DFT results

GFN1-xTB (tight binding) predicts that SiSn in I$\bar{4}$m2 has a volume of 18.9 Å3/atom.
PBE+D3(BJ) predicts that AlB$_{3}$N$_{4}$ in Pmm2 has a unit-cell edge length a of 2.640 angstrom, a cell length b of 6.405 angstrom, a c of 4.708 angstrom, a ρ of 2.408 g cm⁻³, a mean nearest-neighbour distance of 1.500 angstrom and a shortest center-to-vertex distance in the Al coordination polyhedron of 1.662 angstrom.
PET-OMAD-S (machine-learned potential) predicts that Sb$_{4}$Bi$_{3}$Br$_{3}$ in C2/m (remark: doubtful: it relaxed to a cell whose proportions differ from the given one's by over 8%) has a volume of 31.6 Å3/atom.
GGA-PBEsol gives Zr$_{3}$CN in R3c ((0001) in-plane biaxial strain of +2%) an electronic density of states near the Fermi level (within about 0.2 eV) of 0.763 states/eV per atom, a strain energy of 13.71 meV per atom and a mean in-plane normal stress in the tension-positive convention of 7.501 GPa.